an H interstitial near where HfO2 meets the (110) face of GaAs (6.2 Å into the GaAs from interface 2, the lower (110) face of GaAs against HfO2, bonded to 1 As + 1 Ga at charge +1, bonded to 1 Ga at charge -1) was studied in TASK (remark: one site in one model; shallow levels aren't counted; its depth differs with its charge), where its stable charge state at the VBM of GaAs equals 1 e and its stable charge q at the GaAs conduction-band edge Fermi level position equals -1 e.
Within DFT-r2SCAN, an As vacancy near the interface of Al2O3 on Ga-terminated GaAs(001) (1.7 Å into the GaAs from interface 1, the upper cation-terminated (001) face of GaAs against Al2O3) (remark: one site in one model; shallow levels aren't counted; the defect moves or rebonds away from this site; includes a wider rearrangement of the stack; a lower state of another sort isn't counted) is found to have a stable charge state at the VBM of GaAs of 1 e and a stable charge q at the GaAs conduction-band edge Fermi level position of -3 e.
Ga_As near the interface of pseudomorphic Al0.25Ga0.75As on GaAs(001) (0.9 Å from interface 1 on the GaAs side, site with 4 Ga neighbors) was studied in DFT-r2SCAN (remark: one site in one model; shallow levels aren't counted), where its stable charge state at the VBM of GaAs equals 0.00 e and its stable charge q at the GaAs conduction-band edge Fermi level position equals -2 e.